First-principles data

rev-vdW-DF2 gives the (110) facet of TaPd2Cu [P4/mmm, no. 123] (4.0 Å film) a mean density of states in a window of roughly ±0.2 eV centred on E_F of 0.956 states/eV per atom.
MS0 predicts that tin at the antimony position (Sn(Sb)) (site 1 of 4) in Ga5Al3As4Sb4 [Cm, no. 8] (1 in 8) (remark: doubtful: the moment doesn't fit the electron count, so bands are partly filled on this k-mesh) has a cell spin magnetic moment of 0.556 Bohr magnetons and a maximum atom-resolved spin moment of 0.107 Bohr magnetons.
r²SCAN gives the (110) facet of ScMnRh2 [Fm-3m, no. 225] (4.4 Å film) a magnetic moment of 1.07 Bohr magnetons per atom.
Stillinger-Weber (force field) gives ordered Cd0.25Zn0.75Se [I-42m, no. 121] a cell volume per atom of 23.9 Å3/atom.
GGA-PBEsol gives phosphorus at the oxygen position (P(O)) (4-fold site) in orthorhombic LaScO3 (1 in 24) a cell spin magnetic moment of 1 Bohr magnetons and a maximum atom-resolved spin moment of 0.404 Bohr magnetons.
optB88-vdW predicts that V4AuSiC2 [P-6m2, no. 187] has a mean density of states in a window of roughly ±0.4 eV centred on E_F of 0.718 states/eV per atom.
GGA-PBEsol predicts that hafnium at the vanadium position (Hf(V)) (site 1 of 2) in SrNb2V2O11 [Cm, no. 8] (1 in 4) has a cell spin magnetic moment of 1 Bohr magnetons.
GGA-PBEsol gives lead at the antimony position (Pb(Sb)) in Au7AgIn2Sb2 [I4/mmm, no. 139] (1 in 4) a substitutional energy of 0.09 eV.
EAM (force field) gives the (110) facet of ordered Ta2W0.5Mo2.5 [P4/mmm, no. 123] (4.5 Å film) a surface energy of 2.18 J/m^2.
HSE gives the (100) facet of wurtzite-derived BeSiN2 (5.0 Å film) an IP of 6.49 eV.
HISS predicts that HfV2SnS8 [Pm, no. 6] (remark: doubtful) has a calculated E_g of 0.44 eV.
GGA-PBEsol gives tungsten at the tantalum position (W(Ta)) in TaNbInC [P-6m2, no. 187] (1 in 8) a mean density of states in a window of roughly ±0.4 eV centred on E_F of 0.422 states/eV per atom.